Computed values

Crystal, Space group, measured, Functional, Remark, Result
Fe₃O₄, #12, "Fe3O4 (Fd-3m): ordered moment = 3.7 μB (powder, for Fe, 298 K, B (octahedral) site, room temperature uncertain); Fe3O4 (magnetite, Fd-3m): saturation magnetisation = 0.603 T (298 K)", r2SCAN+U, -, maximum local moment m_max 3.92 μ_B; saturation magnetic polarisation J_s 0.61 T; ferromagnetic stabilization energy relative to the lowest competing magnetic order -183 meV per magnetic atom
MoNbFeO₇, #146, -, r²SCAN, -, maximum local moment m_max 3.65 μ_B; saturation magnetic polarisation J_s 0.00 T; ferromagnetic stabilization energy relative to the lowest competing magnetic order -19 meV per magnetic atom
orthorhombic FeNdO₃, -, "ordered moment = 4.57 μB (for Fe, 43 K), saturation magnetisation = 0.006195 T (weak ferromagnetism of canted antiferromagnet)", HSE, 4f moments left out, maximum local moment m_max 3.98 μ_B; saturation magnetic polarisation J_s 0.00 T; ferromagnetic stabilization energy relative to the lowest competing magnetic order -206 meV per magnetic atom
CuPt₂Co, #123, -, r²SCAN, -, maximum local moment m_max 2.22 μ_B; saturation magnetic polarisation J_s 0.00 T; unsigned degree of spin polarisation at E_F 0.0 %; ferromagnetic stabilization energy relative to the lowest competing magnetic order -24.2 meV per magnetic atom
InMgGd, #194, -, r²SCAN, the magnetic order is undecided, maximum local moment m_max 7.37 μ_B; saturation magnetic polarisation J_s 1.17 T; unsigned degree of spin polarisation at E_F 15 %; ferromagnetic stabilization energy relative to the lowest competing magnetic order 1 meV per magnetic atom
TiK₃Cl₃F₃, #35, -, r2SCAN+U, -, maximum local moment m_max 0.70 μ_B; saturation magnetic polarisation J_s 0.00 T; ferromagnetic stabilization energy relative to the lowest competing magnetic order -4 meV per magnetic atom
ilmenite-type NiMnO3, R-3, "ordered moment = 2.2 μB (for Mn, neutron diffraction), saturation magnetisation = 0.126 T (ilmenite, 298 K)", r²SCAN, -, maximum local moment m_max 2.42 μ_B; saturation magnetic polarisation J_s 0.25 T; ferromagnetic stabilization energy relative to the lowest competing magnetic order -116 meV per magnetic atom
AuCoCl₃, #167, -, r²SCAN, -, maximum local moment m_max 2.56 μ_B; saturation magnetic polarisation J_s 0.00 T; ferromagnetic stabilization energy relative to the lowest competing magnetic order -61 meV per magnetic atom
K2Mn2(SO4)3, P213, -, r2SCAN+U+rVV10, -, maximum local moment m_max 4.30 μ_B; saturation magnetic polarisation J_s 0.00 T; ferromagnetic stabilization energy relative to the lowest competing magnetic order -3 meV per magnetic atom
Fe₂Ti₂Ba₂As₄O, #139, -, r²SCAN, -, maximum local moment m_max 2.89 μ_B; saturation magnetic polarisation J_s 0.00 T; unsigned degree of spin polarisation at E_F 0.0 %; ferromagnetic stabilization energy relative to the lowest competing magnetic order -256 meV per magnetic atom
TcTiI₂Cl₆, #65, -, r2SCAN+rVV10, -, maximum local moment m_max 1.88 μ_B; saturation magnetic polarisation J_s 0.00 T; ferromagnetic stabilization energy relative to the lowest competing magnetic order -23 meV per magnetic atom
CrCa₂O₃, #71, -, r²SCAN, -, maximum local moment m_max 2.59 μ_B; saturation magnetic polarisation J_s 0.00 T; ferromagnetic stabilization energy relative to the lowest competing magnetic order -354 meV per magnetic atom